DFT results

## amorphous In-Ga-Zn oxide (In:Ga:Zn = 5:1:3), O atom (bonded to 4 In at 2.15 to 2.26 Å), defect-free, quenched sample 6
r2SCAN with semicore states results
remark: such values missed their lab check; a learned potential made the glass
¹⁷O QCC (C_Q): -1.55 MHz

## amorphous In-Ga oxide (In:Ga = 1:2), O atom (bonded to 1 In and 2 Ga at 1.85 to 2.28 Å), defect-free, quenched sample 3
r2SCAN with semicore states results
remark: such values missed their lab check; a learned potential made the glass
¹⁷O QCC (C_Q): 3.02 MHz

## amorphous In-Ga-O with In:Ga = 2:1, O atom (bonded to 4 In; 2.83 Å from the defect) at an O vacancy (charge +2; the missing O was bonded to 4 In; nearest metals In at 2.2 Å, In at 2.4 Å, In at 2.6 Å, In at 2.7 Å and In at 3.5 Å)
HSE06 on r2SCAN geometries results
remark: such values missed their lab check; a learned potential made the glass
¹⁷O QCC (C_Q): 2.80 MHz

## amorphous Ga-Zn-O with Ga:Zn = 1:1, O atom (bonded to 2 Ga and 2 Zn; to 2 Ga and 1 Zn without the defect; 3.59 Å from the defect) at an O vacancy (charge +2; the missing O was bonded to 2 Ga and 1 Zn; nearest metals Zn at 2.1 Å, Ga at 2.1 Å, Ga at 2.5 Å, Ga at 3.1 Å and Ga at 3.7 Å)
DFT-r2SCAN results
remark: such values missed their lab check; a learned potential made the glass; includes a lasting rearrangement of the glass
¹⁷O QCC (C_Q): 2.67 MHz
EFG asymmetry parameter η: 0.56

## amorphous phase of In-Ga-Zn-O with 2:3:1 cation stoichiometry, O atom (neighbours Ga at 1.89 Å (which has 4 O), Ga at 1.97 Å (4 O), In at 2.20 Å (5 O); 1.97 Å from the defect) at an O vacancy (charge +2; the missing O was bonded to 1 In and 2 Ga; nearest metals Ga at 2.0 Å, In at 2.0 Å, Ga at 3.0 Å, Ga at 3.1 Å and Ga at 3.5 Å)
DFT-r2SCAN results
remark: such values missed their lab check; a learned potential made the glass; the sign means little, as η is near 1
¹⁷O QCC (C_Q): 5.95 MHz
EFG asymmetry parameter η: 0.88

## amorphous Ga-Zn-O with Ga:Zn = 1:5, O atom (bonded to 4 Zn; 2.91 Å from the defect) at an O vacancy holding one H (charge -1; as H on metal; the missing O was bonded to 4 Zn; nearest metals Zn at 1.6 Å, Zn at 1.7 Å, Zn at 1.7 Å, Zn at 2.2 Å and Zn at 3.5 Å)
LAK on r2SCAN geometries results
remark: such values missed their lab check; a learned potential made the glass; metals trap two of the electrons, and in HSE06 such forms are almost never as stable as charge +1
¹⁷O QCC (C_Q): -1.84 MHz

## amorphous Ga-Zn-O with Ga:Zn = 1:2, O atom (bonded to 1 Ga and 3 Zn; 3.14 Å from the defect) at an O vacancy holding two H (charge +2; as one H on metal and a hydroxyl; the missing O was bonded to 1 Ga and 3 Zn; nearest metals Zn at 1.7 Å, Zn at 2.0 Å, Zn at 2.9 Å, Ga at 3.0 Å and Zn at 3.1 Å)
LAK on r2SCAN geometries results
remark: such values missed their lab check; a learned potential made the glass; includes a lasting rearrangement of the glass
¹⁷O QCC (C_Q): -2.95 MHz

## amorphous In-Ga-Zn oxide (In:Ga:Zn = 1:3:2), O atom (bonded to 2 Ga and 1 Zn at 1.84 to 2.00 Å), defect-free, quenched sample 6
r2SCAN with semicore states results
remark: such values missed their lab check; a learned potential made the glass
¹⁷O QCC (C_Q): 4.86 MHz

## amorphous phase of In-Ga-Zn-O with 1:1:2 cation stoichiometry, O atom (bonded to 2 In and 2 Ga; 3.09 Å from the defect) at an O vacancy with one H 3.1 Å away (charge -1; as H on metal; the missing O was bonded to 2 Ga and 1 Zn; the metals nearest to the vacant site are In at 1.8 Å, Zn at 2.1 Å, Ga at 2.7 Å, In at 3.0 Å and Ga at 3.1 Å)
DFT-r2SCAN results
remark: such values missed their lab check; a learned potential made the glass; it may ionize in a larger cell; metals trap two of the electrons, and in HSE06 such forms are almost never as stable as charge +1
¹⁷O QCC (C_Q): 1.67 MHz
EFG asymmetry parameter η: 0.62

## non-crystalline Ga2O3, O atom (bonded to 3 Ga; 3.65 Å from the defect) at an O vacancy (charge 0; the missing O was bonded to 3 Ga; nearest metals Ga at 2.1 Å, Ga at 2.1 Å, Ga at 2.3 Å, Ga at 3.0 Å and Ga at 3.2 Å)
DFT-r2SCAN results
remark: such values missed their lab check; a learned potential made the glass
¹⁷O QCC (C_Q): 4.58 MHz
EFG asymmetry parameter η: 0.56

## amorphous phase of In-Ga-Zn-O with 1:4:1 cation stoichiometry, O atom (bonded to 3 Ga at 1.90 to 1.95 Å), quenched, defect-free, sample ID 7
LAK on r2SCAN geometries results
remark: such values missed their lab check; a learned potential made the glass
¹⁷O QCC (C_Q): 5.86 MHz

## amorphous In-Ga-O with In:Ga = 1:5, O atom (of a hydroxyl; neighbours Ga at 1.97 Å (which has 5 O), Ga at 2.09 Å (5 O), Ga at 2.25 Å (5 O); H at 0.964 Å; 0.96 Å from the defect) at interstitial H (charge -1; as a hydroxyl; nearest metals Ga at 2.6 Å, Ga at 2.6 Å, Ga at 2.8 Å, Ga at 2.8 Å and In at 3.0 Å)
HSE06 on r2SCAN geometries results
remark: such values missed their lab check; a learned potential made the glass; the structure isn't a minimum in HSE06; metals trap two of the electrons, and in HSE06 such forms are almost never as stable as charge +1; includes a lasting rearrangement of the glass
¹⁷O QCC (C_Q): -6.97 MHz
EFG asymmetry parameter η: 0.51